Simulation summary

## isolated Zn⁰–Ir⁰ atom pair, lowest-energy state found, classical scattering from the repulsive branch, Zn incident on Ir at rest, as a function of laboratory energy
scalar-relativistic r2SCAN results
remark: not checked against measurements
nuclear stopping cross section at 134 eV: 225 eV Å²
nuclear stopping cross section at 402 eV: 435 eV Å²
nuclear stopping cross section at 1340 eV: 833 eV Å²
nuclear stopping cross section at 4020 eV: 1420 eV Å²

## aqueous GeH<sub>2</sub>(SiH<sub>3</sub>)-SiH<sub>3</sub> + HF + H<sub>3</sub>O⁺ reaction (Ge–Si cleavage, SiGe cluster model), reactants plus 3 explicit H2O, preformed etchant complex conc. 1 M, direct non-adduct route
r2SCAN-D4/SMD//B3LYP-D4 results
remark: this method missed its lab check; ωB97M-V's barriers for Ge and SiGe are far above those from measured etch rates
ΔG‡ at 25 °C (maximum rise in G from the reactants or any prior minimum): 244.3 kJ mol⁻¹
decadic logarithm of the Eyring–Polanyi rate per bond in s⁻¹ at 25 °C with the pre-formed etchant complex at 1 mol dm⁻³: -30.0

## gaseous CH3CH(CH3)CHC(CH3)CH3
PBE0-D3(BJ) results
dipole moment μ: 0.37 D
E(HOMO): -6.64 eV
theoretical HOMO–LUMO energy gap: 6.46 eV
vibrational energy at 0 K: 506.0 kJ mol⁻¹
S° at 298 K: 386 J/(mol K)

## Ti(N(CH3)2)3(NH3)Cp adsorbed on N/Ti-terminated TiN(100)
rev-vdW-DF2 results
net Bader charge of the adsorbate: -0.64 e
work function shift on adsorption at 1 adsorbate per 1.34 nm²: 0.71 eV
ω<sub>max</sub> of the adsorbate (harmonic): 3392 cm-1